AlN (wurtzite), Lu content 8.33% of cation sites, (0001) film at 0% biaxial strain, one quasi-random Al44Lu4N48 cell, single domain by LDA (remark: the same calculation in r2SCAN+rVV10 missed its lab check) → effective d$_{33}$ of a film clamped by its substrate, along the film normal 5.84 pm/V
ZnO (wurtzite), Mg content 50% of cation sites, (0001) film at 0% biaxial strain, one quasi-random Zn24Mg24O48 cell, single domain by r2SCAN+rVV10 (remark: this method missed its lab check) → effective d$_{33}$ of a film clamped by its substrate, along the film normal 8.47 pm/V